Calculations on Sr₂YZrO₆ (P2₁/c) with DFT-r2SCAN yield an average self-force constant of Sr of 85 N/m, an average self-force constant of Y of 175 N/m, an average self-force constant of Zr of 143 N/m and an average self-force constant of O of 127 N/m.